Simulation summary

Calculations on intermetallic Sc4CoPd3 (P4/mmm) with DFT (r2SCAN) yield a volume of 17.3 Å³/atom.